## the gas-phase dissociative ionization e⁻ + BH2(OH) → BH(OH)⁺ + H + 2 e⁻
ωB97M-V//ωB97X-D3(BJ) results
remark: not checked against measurements
thermochemical threshold energy at 0 K: 11.28 eV

## unimolecular decomposition of SbHBr2(g) to SbHBr(g) and Br(g)
ωB97M-V//ωB97X-D3(BJ) results
remark: not checked against measurements
bond dissociation energy at 0 K: 2.62 eV

## isolated neutral Br–Ba atom pair, lowest electronic state found, relative to the separated-atom limit
scalar-relativistic PBE0 results
remark: not checked against measurements
interaction energy (0.7 Å apart): 953.1 eV
interaction energy (0.8 Å apart): 578.7 eV
interaction energy (0.9 Å apart): 368.0 eV
interaction energy (1 Å apart): 245.1 eV
interaction energy (1.1 Å apart): 168.1 eV
interaction energy (1.2 Å apart): 116.4 eV

## amorphous In2O3, O atom (bonded to 4 In; to 3 In without the defect; 3.40 Å from the defect) at an O vacancy holding one H (charge -1; as H on metal; the missing O was bonded to 3 In; nearest metals In at 1.8 Å, In at 1.9 Å, In at 2.2 Å, In at 3.5 Å and In at 3.5 Å)
r2SCAN results
remark: not checked against measurements; a learned potential made the glass; it may ionize in a larger cell; metals trap two of the electrons, and in HSE06 such forms are almost never as stable as charge +1; without the cell's charged background, about 0.2 eV higher per unit of positive charge; with the core hole its sign may differ
initial-state O 1s binding-energy shift (relative to its element's mean in the defect-free film): 0.06 eV
initial-state O 1s binding-energy shift (relative to the same atom without the defect): -0.06 eV

## gas-phase reaction SiH2(NMe2)2 + HF → SiH2F(NMe2) + HNMe2
transition-state theory on PBE0-D3(BJ) results
remark: not checked against measurements; the barrier from the reactants' complex may be much higher
log10 of the rate per molecule in s⁻¹ under 100 Pa of the co-reactant (200 °C): 2.0
log10 of the rate per molecule in s⁻¹ under 100 Pa of the co-reactant (300 °C): 2.0
log10 of the rate per molecule in s⁻¹ under 100 Pa of the co-reactant (400 °C): 2.1

## unimolecular decomposition of SiH2(g) to SiH(g) and H(g)
PBE0-D3(BJ)//ωB97X-D3(BJ) results
remark: not checked against measurements
bond dissociation energy at 0 K: 3.08 eV

## sinoite (Si2ON2), As dopant on an O site (As_O)
r2SCAN results
remark: the spin is unsure
unpaired electrons (charge +3): 0.0
unpaired electrons (charge +2): 1
unpaired electrons (charge 0): 1
unpaired electrons (charge -1): 0.0
local moment on the As atom (charge +2, in its PAW sphere): 0.42 μB
local moment on the As atom (charge 0, in its PAW sphere): 0.39 μB

## monoclinic P21/c Hf0.5Zr0.5O2 doped with 6.25% Ce on the cation sites, in-plane lattice fixed to the polar phase's (111) plane at +1% biaxial strain, most stable orientation of this phase, one Hf15Zr15Ce2O64 special quasirandom structure
LDA results
remark: not checked against measurements
energy relative to the polar Pca21 film: 29.2 meV per formula unit

## amorphous In-Ga-Zn oxide (In:Ga:Zn = 4:2:3), Zn atom (bonded to 4 O; 2.97 Å from the defect) at interstitial H (charge -1; as a hydroxyl; nearest metals Zn at 2.4 Å, Ga at 2.5 Å, Zn at 3.0 Å, In at 3.2 Å and Ga at 3.3 Å)
LAK on r2SCAN geometries results
remark: such values missed their lab check; a learned potential made the glass; it may ionize in a larger cell; metals trap two of the electrons, and in HSE06 such forms are almost never as stable as charge +1; includes a lasting rearrangement of the glass
quadrupole coupling C_Q of ⁶⁷Zn: 31.6 MHz

## Ag [Fm-3m], P on Ag's site
r2SCAN results
relaxation volume (216-site supercell): -1.1 Å³
distance from the defect atom to the nearest Ag atom: 2.89 Å
Bader charge of the P defect atom: -0.48 e

## amorphous WO3 with 4.1 OH per nm² (a model of tungsten's native oxide), bis(acetylacetonato)dicarbonylruthenium adsorbed, 1.46 nm² cell, gas at 10 Pa
transition-state theory on HSE06-D3(BJ)//r2SCAN+rVV10 results
remark: not checked against measurements; one patch of a glass that a learned potential made
log10 of the equilibrium fractional coverage by the intact molecule, ignoring reactions (250 °C): -5.1

## Al_Ti substitution in the TiN(001)/amorphous Al2O3/TiN(001) sandwich, electrode surface layer at interface 1, local coordination 5×N + 1×O, areal concentration 8.6×10¹³ cm⁻²
LAK results
remark: one site in one model; only its sign was checked against measurements
shift of the electron barrier (positive if the effective work function rises): -0.04 eV

## bare W(110) versus amorphous Si3N4 with 4.3 NH2 and 4.3 NH per nm², initial uptake of bis(cyclopentadienyl)dimethylhafnium after the inhibitor bis(dimethylamino)dimethylsilane (100 Pa; a full layer wherever it stays), precursor at 10 Pa
transition-state theory on rev-vdW-DF2//r2SCAN+rVV10 (no better than guessing on published processes) results
remark: this method missed its lab check on sticking probabilities; first steps on ideal surfaces, not a film's selectivity; one patch of a glass that a learned potential made; the limits are for a further step that takes 1 s or no time; the slab has a lower form; this approach missed its lab check on selectivity; uptake on W(110) is rough
lower limit of log10 of the uptake rate on W(110) over that on Si3N4 (150 °C): -20.3
lower limit of log10 of the uptake rate on W(110) over that on Si3N4 (250 °C): -19.0
lower limit of log10 of the uptake rate on W(110) over that on Si3N4 (350 °C): -18.1
upper limit of log10 of the uptake rate on W(110) over that on Si3N4 (150 °C): -14.4
upper limit of log10 of the uptake rate on W(110) over that on Si3N4 (250 °C): -11.8
upper limit of log10 of the uptake rate on W(110) over that on Si3N4 (350 °C): -10.1

## clean Ir(111), etch step O2(g) → O (on 1 Ir) + O (on 3 Ir) (O2 breaking its O-O bond), in-plane supercell area: 1.02 nm2
rev-vdW-DF2//r2SCAN+rVV10 results
remark: not checked against measurements; its electronic state is in doubt
reverse barrier: 1.19 eV

## NH2/NH-terminated amorphous Si3N4 (4.3 NH2/nm², 4.3 NH/nm²), reaction [C2H3O2]* + Mo(NMe2)4 → NMe2* + [C2H3O2]Mo(NMe2)3 (Mo(NMe2)4 = tetrakis(dimethylamido)molybdenum) at a full inhibitor layer of acetic acid (bound by AcOH + NH2* → C2H3O2* + NH3; 4.3 per nm²), less one molecule per cell,, 1.16 nm² periodic slab model
HSE06-D3(BJ)//r2SCAN+rVV10 results
remark: not checked against measurements; an unconfirmed saddle; its edge-sharing tetrahedra may be unusually reactive; one patch of a glass that a learned potential made; the slab has a lower form
transition-state energy (relative to the separated reactants): 1.74 eV
activation barrier (from the adsorbed state): 2.60 eV

## complex of one oxygen vacancy and 2 hydrogen atoms near the a-Al2O3/a-InGaZn4O7 interface, in the amorphous InGaZn4O7, 6.4 Å away from interface 1
HSE06 results
remark: one site in one model; a lower structure may be missing; the passivant doesn't stay bonded at the defect; a nearby site is lower; a lower state of another sort isn't counted; includes a wider rearrangement of the stack; not checked against measurements
binding energy (positive if bound) relative to 2 free H atoms (charge +2 before and after): 6.37 eV

## Zn-O bond cleavage in Zn(OH)(H2O)2-OSn(OH)3 (a cluster model for In, Ga, Zn or Sn oxides such as IGZO or ITO) by aqueous HCl, microsolvated by 3 additional H2O, c(preassociated etchant) = 1 mol/L, entering ligand first adds to the metal center
PBE0-D3(BJ)/SMD//B3LYP-D4 results
remark: this method missed its lab check; includes the metal's uptake of water; the metal may hold too few waters; forms with a further bridge, which can be much lower, were left out
Gibbs energy of the reactant complex relative to the separated reactants (25 °C): -113.5 kJ/mol
Gibbs energy of the first transition state relative to the separated reactants (Zn-Cl forms, 25 °C): -107.5 kJ/mol
Gibbs energy of the intermediate relative to the separated reactants (with the bond whole and a new group other than water on the metal, 25 °C): -145.5 kJ/mol
Gibbs energy of the second transition state relative to the separated reactants (Zn-O breaks, 25 °C): -118.6 kJ/mol
Gibbs energy of the product complex relative to the separated reactants (25 °C): -140.6 kJ/mol

## reaction Al(C2H5)* → Al* + C2H5* on Al-terminated θ-CuAl2(001)
RPBE//rev-vdW-DF2 results
remark: this method puts whole depositions too far uphill
reaction energy (each species adsorbed separately): -0.16 eV

## VBr3⁻ formation by electron attachment to gas-phase VOBr3 with loss of a neutral oxygen atom
PBE0-D3(BJ)//ωB97X-D3(BJ) results
remark: not checked against measurements
thermochemical threshold energy at 0 K: 2.16 eV

## α-cristobalite SiO2(101) with 4.9 single silanols per nm², C atom (in C8H11O2Si; bonded to 3 H and O; one of 2 alike) of the adsorbed product of the step O-H* + SiPh(OMe)3 → O-SiPh(OMe)2* + MeOH, coverage 0.61 per nm²
HSE06 ΔSCF on r2SCAN+rVV10 geometries results
remark: not checked against measurements; the product may have lower forms
core-level C 1s binding-energy shift (relative to C bonded to 3 H and O in gaseous SiPh(OMe)3): 0.02 eV

## NH3 + GeH2(GeH3)2 → H2 + GeH(NH2)(GeH3)2 (in water), solutes in molecular (undissociated) form, 1 M in pure water, implicit solvation only
ωB97M-V/C-PCM//B3LYP-D4 results
remark: checked against only a few measurements
Gibbs energy of reaction at 25 °C: 32.9 kJ/mol

## amorphous oxide of Ga and Zn in the atomic ratio 1:5, O atom (bonded to 2 Ga and 1 Zn; 3.72 Å from the defect) at an O vacancy (charge +2; the missing O was bonded to 4 Zn; nearest metals Zn at 2.3 Å, Zn at 2.7 Å, Zn at 2.8 Å, Zn at 3.4 Å and Zn at 3.7 Å)
r2SCAN results
remark: such values missed their lab check; a learned potential made the glass
quadrupole coupling C_Q of ¹⁷O: 5.21 MHz
field-gradient asymmetry η: 0.81

## C11b WSi2 with B substituted on Si sites at the (112)[1-10] symmetric tilt grain boundary, substituting for Si on the boundary plane, one solute atom per 0.82 nm²
r2SCAN results
remark: not checked against measurements; the solute relaxes over 1 Å off that site
segregation energy from a substitutional site in bulk WSi2 (negative if bound): -1.51 eV

## near-interfacial V_O defect (neighbor substitution: 2 Hf → 2 La) in the all-amorphous HfO2/In2O3 heterostructure, in the amorphous HfO2, 1.0 Å away from interface 1
HISS results
remark: one site in one model; a lower structure may be missing; a hybrid's energy for a metal is a doubtful reference; not checked against measurements
passivation reaction energy (negative if exothermic) exchanging atoms with double hcp La and hcp Hf (Fermi level at mid-gap of amorphous In2O3): 5.72 eV